Y2BiAs in P63/mmc, No. 194; r2SCAN+rVV10; orbital-resolved DOS at EF for Y 4d (eV⁻¹ per Y atom) 0.22; orbital-resolved DOS at EF for Bi 6s (eV⁻¹ per Bi atom) 0.001; orbital-resolved DOS at EF for Bi 6p (eV⁻¹ per Bi atom) 0.16; orbital-resolved DOS at EF for As 4s (eV⁻¹ per As atom) 0.001; orbital-resolved DOS at EF for As 4p (eV⁻¹ per As atom) 0.046
Mg4NiIrIn2 in P-6m2; r²SCAN; real permittivity ε′ at 633 nm -6.4; imaginary part of the relative permittivity at 633 nm 17
Zr3SiN in Cmcm; r²SCAN; average Bader volume of Zr 15.4 Å³; average Bader volume of Si 24.4 Å³; average Bader volume of N 12.6 Å³
(H3O)UVO6 in P21/c, No. 14; r2SCAN+rVV10; modulus of rigidity 23.6 GPa; Young modulus 60.4 GPa; ν 0.28; volumetric mass density 4.92 g/cm^3; bulk modulus under hydrostatic loading 40.7 GPa; elastic anisotropy (universal index) 1.7
Y8Si3Te4Se in R-3m, No. 166; r2SCAN+rVV10; imaginary dielectric function ε2 (interband only) at 3 eV 7.4; imaginary dielectric function ε2 (interband only) at 5 eV 9.7
Ba3LaAg4 in Pm, No. 6; r²SCAN; electron occupation of the 4d subshell per silver atom 9.9; barycentre of the filled part of the Ag 4d band referenced to the Fermi energy -5.00 eV
Ba3Tm2ReO9 in P-3m1, No. 164; r²SCAN (remark: 4f levels left out); net magnetic moment excluding 4f moments 1 μB per formula unit; magnetization μ₀M without 4f moments 0.052 T; spin polarization P at EF (%, excl. 4f moments) 100
IrPdZnGa in P4mm, No. 99; r²SCAN; C11 264 GPa; C12 169 GPa; C13 175 GPa; C33 221 GPa; C44 90.9 GPa; C66 102 GPa
BS in P-3m1, No. 164; r2SCAN+rVV10 shifted to the HSE06 gap; zero-frequency electronic refractive index 2.39; ε∞ 5.72; refractive index at 589 nm 2.46; birefringence Δn at long wavelengths 0.384; optical birefringence at 589 nm 0.421; Abbe value 27
In3AsS3 in Cm, No. 8; GW (G0W0@r2SCAN); computed direct gap Eg^dir 1.57 eV; Z_VBM 0.75; spectral weight of the quasiparticle peak at the CBM 0.79; computed energy gap including spin-orbit interaction 1.50 eV; computed minimum direct band gap with spin-orbit coupling 1.57 eV
Na2Sr(CO3)2 in R-3, No. 148; r2SCAN shifted to the HSE06 gap; zero-frequency electronic refractive index 1.55; ε∞ 2.41; refractive index at 589 nm 1.56; birefringence Δn at long wavelengths 0.129; optical birefringence at 589 nm 0.135; Abbe value 65
CaZnOS in Cmc21, No. 36; r²SCAN; ΔHf -2.08 eV/atom